Within scalar-relativistic r2SCAN, a pair of neutral He and Sc atoms in vacuum (lowest electronic state found) is found to have an energy spacing of the two most stable electronic configurations identified at an interatomic distance of 2.4 Å of 0.13 eV, an energy spacing of the two most stable electronic configurations identified at an interatomic distance of 2.6 Å of 0.11 eV, an energy spacing of the two most stable electronic configurations identified at an interatomic distance of 2.8 Å of 0.08 eV, an energy spacing of the two most stable electronic configurations identified at an interatomic distance of 3 Å of 0.05 eV, an energy spacing of the two most stable electronic configurations identified at an interatomic distance of 3.25 Å of 0.03 eV and an energy spacing of the two most stable electronic configurations identified at an interatomic distance of 3.5 Å of 0.02 eV.